DFT results

| compound | space group | case | functional | remark | result |
|---|---|---|---|---|---|
| SrCo4Ge6 | - | (001) thin film, ~8 Å thick, indexed on the ordered crystal's axes, outermost Ge replaced by Sn | r²SCAN | - | density of states N(E) averaged over approximately E_F ± 0.2 eV 0.450 states/eV per atom |
| CdGePAs | Cc | (010) surface, 8.2 Å film | r²SCAN | - | conduction band minimum below the vacuum level 4.44 eV |
| TiMo3Se2Te6 | No. 156 | - | r2SCAN+rVV10 | - | density of states N(E) averaged over approximately E_F ± 0.4 eV 0.236 states/eV per atom |
| stannite Cu2CoSnSe4 | - | Bi_Sn, 1-in-4 replacement | r²SCAN | - | substitution energy 0.91 eV |
| Mg3TiCo4 | No. 123 | - | optB88-vdW | - | density of states N(E) averaged over approximately E_F ± 0.4 eV 1.135 states/eV per atom |
| Mn3GeC | No. 140 | - | BEEF-vdW | - | density of states N(E) averaged over approximately E_F ± 0.4 eV 0.933 states/eV per atom; spin polarization P close to the Fermi level -9.90 %; max. atomic spin moment m_s 1.744 μB |
| Cs2NpBr6 | Fm-3m | Cl substituting for Br, 1 in 24 | GGA-PBEsol | not the ground state; doubtful: the cells may be in different spin or electronic states, so their differences needn't come from the stated change | a 10.97 Å; change in cell volume per atom 0.245 % |
| BaRu2BP | No. 107 | - | DFT-LDA | - | density of states N(E) averaged over approximately E_F ± 0.4 eV 0.334 states/eV per atom |